First-principles data

Within transition-state theory on HSE06-D3(BJ)//r2SCAN+rVV10, the reaction O-H* + MoO2Cl2 → O-MoO2Cl* + HCl (first ligand exchange) on Si(111), with one OH on each top Si atom (1.15 nm² cell) (remark: r2SCAN+rVV10 missed its lab check on barriers) is found to have a log10 k_ads→TS (k in s⁻¹) at 300 °C of 6.4 and a log10 k_ads→TS (k in s⁻¹) at 400 °C of 7.4.
Within transition-state theory on RPBE//r2SCAN+rVV10, the reaction O-AlMe(OiPr)* + H2O + H2O → O-Al(OH)(OiPr)* + CH4 + H2O (co-reactant's ligand exchange; following O-H* + AlMe2(OiPr) → O-AlMe(OiPr)* + CH4; the grafted Al is bonded to one O and one OH of the surface) on low-cristobalite SiO2(101) with 4.9 single silanol groups per square nanometre (1.63 nm² surface cell) (remark: r2SCAN+rVV10 missed its lab check on barriers) is found to have a log10 k_ads→TS (k in s⁻¹) at 100 °C of -2.2, a log10 k_ads→TS (k in s⁻¹) at 200 °C of 0.9, a log10 k_ads→TS (k in s⁻¹) at 300 °C of 2.8 and a log10 k_ads→TS (k in s⁻¹) at 400 °C of 4.2.
The reaction PH3(g) → PH2* + H* (dissociative adsorption) at the two atoms of one dimer (bare Ge and bare Ge) on otherwise bare Si(001)-2×1 surface with a full top layer of Ge atoms (2.36 nm² surface cell) was studied in transition-state theory on RPBE//r2SCAN+rVV10 (remark: r2SCAN+rVV10 missed its lab check on barriers), where its log10 k_ads→TS (k in s⁻¹) at 800 °C equals 8.6 and its log10 k_ads→TS (k in s⁻¹) at 1000 °C equals 9.2.